First-principles data

Task: estimate the r2SCAN+rVV10 shifted to the HSE06 gap result for WMoSe₄ [P3̄m1, trigonal].
Answer: refractive index perpendicular to the c axis at 589 nm 4.73 and n (E ∥ c, λ = 589 nm) 3.34

Task: estimate the DFT-r2SCAN result for CaRhSn [Pnma].
Answer: absorption cross section per unit volume of a small sphere in water from 400 to 700 nm 25 μm²/μm³ and absorption cross section per unit volume of a small sphere in water from 700 to 1350 nm 6.4 μm²/μm³

Q: What does DFT-r2SCAN give for Y5CSe4 [I4/mmm]?
A: The mean imaginary dielectric constant ε₂ due to interband transitions at wavelengths of 800 to 2500 nm is 10.

Q: What does DFT-r2SCAN give for LaNiZn4 [P-6m2]?
A: The lanthanum 5d density of states at the Fermi energy per eV per lanthanum atom is 1.05, the lanthanum 4f density of states at the Fermi energy per eV per lanthanum atom is 0.11, the nickel 3d density of states at the Fermi energy per eV per nickel atom is 0.71 and the zinc 3d density of states at the Fermi energy per eV per zinc atom is 0.010.

Q: What does r2SCAN+U give for Sr3Ca5Mn7FeO24 [Cm]?
A: The local magnetic moment on Fe is 3.41 μ_B.

Q: What does r2SCAN+rVV10 give for C₂₄H₄₀N₂O₄ [P1̄, triclinic]?
A: The electron mass in a direction 10° away from the perpendicular to the b–c plane is 10 mₑ and the electron m* at 9° relative to the c axis is 20 mₑ.

Task: estimate the DFT-r2SCAN result for CuScAs₂O₇ [C2, monoclinic].
Answer: elastic constant C44 36.7 GPa, elastic constant C55 63.4 GPa, elastic constant C66 22.9 GPa, elastic constant C15 -16.5 GPa, elastic constant C25 18.9 GPa and elastic constant C35 20.7 GPa

Task: estimate the DFT-r2SCAN result for Ti₂TaNb [Cmcm, orthorhombic].
Answer: titanium 3d density of states at the Fermi energy per eV per titanium atom 1.17, tantalum 5d density of states at the Fermi energy per eV per tantalum atom 0.95 and niobium 4d density of states at the Fermi energy per eV per niobium atom 0.92

Task: estimate the r2SCAN+rVV10 result for BaGa2GeSe6 [P1].
Answer: hole effective mass at 22° from the normal to the ac plane 0.53 mₑ, m*_h (17° off [11̄1]) 1.7 mₑ and m*_h (13° off [101̄]) 2.7 mₑ

Q: What does DFT-r2SCAN give for Sr₇Hf(BO₃)₆ [R3̄, rhombohedral]?
A: The B_0 is 43 GPa.

Q: What does DFT-r2SCAN give for Al₅C₃N [P6₃/mmc, hexagonal]?
A: The shear modulus of elasticity is 124 GPa, the Young's modulus (Y) is 303 GPa, the Poisson's ratio (μ) is 0.22, the calculated density is 3.08 g/cm3, the hydrostatic bulk modulus is 180 GPa and the A_U is 0.06.
Measurements on Al5C3N (P63mc) find a density of 3.039 g/cm³ (X-ray density, X-ray diffraction).

Q: What does r2SCAN+rVV10 shifted to the HSE06 gap give for Fr₂(OH)Cl [P2₁/m, monoclinic]?
A: The long-wavelength refractive index is 1.67, the electronic contribution to the dielectric constant is 2.77, the refractive index n (λ = 589 nm) is 1.69, the long-wavelength refractive-index anisotropy is 0.009, the birefringence Δn at 589 nm is 0.012 and the Abbe value is 47.

Task: estimate the DFT-r2SCAN result for Tl3Sc2PuS6 [C2/m].
Answer: calculated direct band gap 0.92 eV and calculated band gap with SOC 0.73 eV

Q: What does DFT-r2SCAN give for LaIrSn5 [P4/mmm]?
A: The imaginary part of the interband dielectric function at 0.5 eV is 61, the imaginary part of the interband dielectric function at 0.75 eV is 41, the imaginary part of the interband dielectric function at 1 eV is 46, the imaginary part of the interband dielectric function at 1.25 eV is 40, the imaginary part of the interband dielectric function at 1.5 eV is 34 and the imaginary part of the interband dielectric function at 2 eV is 29.

Task: estimate the DFT-r2SCAN result for Sc₅Bi₂As [Pnma, orthorhombic].
Answer: DOS at the Fermi level (SOC included) 0.71 per eV per atom

Task: estimate the r2SCAN shifted to the HSE06 gap + SOC result for CsPbI₂Cl [P4/mmm, tetragonal].
Answer: calculated energy difference ΔE (absorption onset minus band gap) 0.15 eV, threshold energy for direct absorption of 10 per micrometer 2.10 eV, optical absorption coefficient for vertical transitions at a wavelength of 589 nm 10 per μm and ideal solar cell efficiency for a 0.5 μm thick absorber with direct absorption only 21.0 %

Q: What does r2SCAN+rVV10 give for C₁₄H₂₂N₈O₁₂ [P1̄, triclinic]?
A: The splitting of the top two valence bands is 0.00 eV.

Q: What does DFT-r2SCAN give for Co3Be2Si [P-3m1]?
A: The electronic DOS at the Fermi energy is 0.24 per eV per atom.

Task: estimate the DFT-r2SCAN result for La₃Mn₄Sn₄ [Immm, orthorhombic].
Answer: DOS at the Fermi level (SOC included) 0.49 per eV per atom

Q: What does r2SCAN+U give for CrV₂O₆ [P4₂/mnm, tetragonal]?
A: The elastic constant C11 is 264 GPa, the elastic constant C12 is 194 GPa, the elastic constant C13 is 149 GPa, the elastic constant C33 is 494 GPa, the elastic constant C44 is 114 GPa and the elastic constant C66 is 237 GPa.

Task: estimate the DFT-r2SCAN result for La2Au4Zn3Ge [P-4m2].
Answer: real relative permittivity (n² − k²) at 633 nm -9.3 and Im(ε) at 633 nm 22

Task: estimate the DFT-HSE06 result for RbLiCrO₄ [P6₃, hexagonal].
Answer: calculated E_g 4.42 eV

Q: What does DFT-r2SCAN give for Hf₃TaMn₄ [P4/mmm, tetragonal]?
A: The B_0 is 130 GPa.

Q: What does r2SCAN+U give for CaBiCr₂O₈ [F222, orthorhombic]?
A: The elastic constant C44 is 63.3 GPa, the elastic constant C55 is 36.3 GPa and the elastic constant C66 is 34.5 GPa.

Q: What does r2SCAN+rVV10 give for C₇H₁₄ClN₁₀O₆Pr [P1̄, triclinic]?
A: The m*_DOS,h is 15 mₑ, the effective density of states in the valence band at room temperature is 1.4e+21 cm⁻³ and the splitting of the top two valence bands is 0.00 eV.

Q: What does DFT-HSE06 give for RbLiPbF₆ [P3̄1c, trigonal]?
A: The calculated E_g is 5.70 eV.

Q: What does r2SCAN+rVV10 give for LaTeCl [Pnma, orthorhombic]?
A: The E above hull is 0.0 meV per atom, the E_coh per atom is 5.05 eV/atom, the calculated density is 5.92 g/cm3 and the SOC-corrected formation energy is -2.363 eV/atom.

Task: estimate the DFT-HSE06 result for NaCaCrH₆ [F4̄3m, cubic].
Answer: calculated E_g 4.66 eV

Task: estimate the r2SCAN+U result for CaW3O9 [P21/m].
Answer: J_s 0.14 T and spin polarization at E_F 97 %

Task: estimate the DFT-r2SCAN result for ScHfCoRu [P4mm, tetragonal].
Answer: Co-site μ_spin magnitude (incl. SOC) 1.21 μ_B

Q: What does DFT-HSE06 give for Na₂PdF₆ [P321, trigonal]?
A: The calculated direct band gap is 4.63 eV and the calculated band gap with SOC is 4.58 eV.

Task: estimate the r2SCAN shifted to the HSE06 gap result for Cs₂H₂SiP₄O₁₄ [P1̄, triclinic].
Answer: threshold energy for direct absorption of 1 per micrometer 8.27 eV, calculated energy difference ΔE (absorption onset minus band gap) 1.14 eV, threshold energy for direct absorption of 10 per micrometer 9.32 eV, optical absorption coefficient for vertical transitions at a wavelength of 589 nm 0.00 per μm and ideal solar cell efficiency for a 0.5 μm thick absorber with direct absorption only 0.0 %